lone Mn atom adsorbed on Mo(110) with both in-plane lattice constants expanded by 1.5% by r2SCAN+rVV10 (remark: this method missed its lab check on metal adatoms) → adatom adsorption energy, E_ads = E(slab+atom) − E(slab) − E(atom) -3.315 eV
Cu (space group Fm-3m), atomic P_ads on the (100) face, unreconstructed stepped (9 -1 1) slab, [011]-oriented steps, terraces 11.4 Å wide, one P adatom every 7.6 Å along the step, bound to 2 step-base, 2 terrace and 1 step-edge Cu atoms by PBEsol (remark: converged only to about 0.04 eV) → WF shift vs. the pristine surface 0.11 eV
bare silicon (100) surface with p(2×2) buckled dimers, reaction SiH2(NHtBu)2 → SiH2(NHtBu)* + NHtBu* (dissociative adsorption), 1.18 nm² supercell by r2SCAN+rVV10 → ZPE(adsorbed pre-reaction complex) − ZPE(separated reactants) 0.04 eV, ZPE contribution to the product energy relative to the separated reactants 0.00 eV
6-atom Bi cluster on the bare, p(2×2)-reconstructed Ge(100) surface with buckled dimers, most stable cluster geometry obtained, surface reaction not included by HSE06+D3(BJ)//r2SCAN+rVV10 (remark: the same calculation in r2SCAN+rVV10 missed its lab check) → energy released per atom on forming the adsorbed cluster from free gas-phase atoms (positive if exothermic) 3.20 eV, dissociation energy into adsorbed 4-atom and 2-atom clusters 0.26 eV
layered hexagonal (held flat) AlN with Zn on 16.7% of the cation sites and Hf on 16.7% of the cation sites, clamped to the wurtzite phase's (0001) plane at -2% biaxial strain, one quasi-random Al32Zn8Hf8N48 cell by r2SCAN (remark: not checked against measurements) → unit-cell dimension a 3.154 Å, c-axis length 4.804 Å
low quartz (SiO2), Zr replacing Si adjacent to Zr replacing Si, M_tot = 0 μ_B at q = 0, M_tot = 1 μ_B at q = -1, metastable state at q = 0 by r2SCAN (remark: the same atoms are lower as another defect; the pair isn't bound at some charges; from an extrapolated curve; such values missed their lab check) → lattice relaxation energy in charge state -1, starting from the relaxed structure of charge state 0 1.91 eV, mean number of phonons emitted (Huang–Rhys factor) on relaxing in charge state -1 from the charge 0 geometry 59
V_Ga near the Al2O3/(110)-oriented In0.5Ga0.5As interface, interface 1 (Al2O3 on the upper (110) face of In0.5Ga0.5As), 5.0 Å into In0.5Ga0.5As, bonded to 4 As by TASK (remark: one site in one model; shallow levels aren't counted; includes a wider rearrangement of the stack; the defect moves or rebonds away from this site) → stable charge state at the VBM of In0.5Ga0.5As 1 e, favored charge state under n-type-limit conditions, EF = EC of In0.5Ga0.5As -3 e
the reaction SiH3Cl* → SiH3* + Cl* on Ni/Si-terminated NiSi(111) precovered with 1.9 (EtCp) per nm², 1.54 nm² cell by rev-vdW-DF2 (remark: this method missed its lab check on clean surfaces' barriers; the clean surface was searched harder than the layer; it binds differently on the clean surface; the clean surface's cell may differ in width) → change in transition-state energy from the clean surface, with both energies relative to the gas -0.51 eV